Computed values

With PBEsol on HSE06 geometries, we obtain for the Be–vacancy complex (BeGa–VN) in GaN (charge +1, spin 1/2, about C3v symmetry, nucleus: Ga with 3 N at 1.90 to 1.91 Å, with the most spin, mean of 3 alike) (remark: this charge is never the stable one) a nuclear quadrupole coupling constant (NQCC) of gallium-69 of 74.3 MHz and a net unpaired spin inside the atomic Voronoi polyhedron of 0.175 electrons.

Calculations on a parallel-plate capacitor of wurtzite-type AlN(0001) with both Pt(111) plates grounded (8 cation planes thick, fcc Pt strained to fit the film, abrupt single-domain model, with 1/3 N removed and 1/3 O added for each outermost cation at its top interface) with TASK on r2SCAN+rVV10 geometries (remark: not checked against measurements; an electrode reconstructed; such voltages were far off in lab checks, mostly with the wrong sign) yield a top-minus-bottom electron barrier asymmetry at D = 0, expressed as a voltage of -0.52 V.